Simulation summary

Cu2ZnSiS2Se2 [Fmm2], -2% biaxial strain in the (001) plane; PBEsol; volume 19 Å³ per atom